DFT results

Ba₄CuSb₃O₁₂ (space group Im-3m, cubic) / r2SCAN meta-GGA / Cu atomic magnetic moment μ(Cu): 0.10 μB
RbNiInCl₆ (space group P312, trigonal) / r2SCAN+U+rVV10 / Ni atomic magnetic moment μ(Ni): 1.69 μB / Cl atomic magnetic moment μ(Cl): 0.04 μB
Fe₂NiCu (space group Pmmm, orthorhombic) / r2SCAN meta-GGA / Fe atomic magnetic moment μ(Fe): 2.92 μB / Ni atomic magnetic moment μ(Ni): 0.80 μB / Cu atomic magnetic moment μ(Cu): 0.10 μB
LaNpO₂Te (space group Cmcm, orthorhombic) / r2SCAN meta-GGA / Np atomic magnetic moment μ(Np): 3.31 μB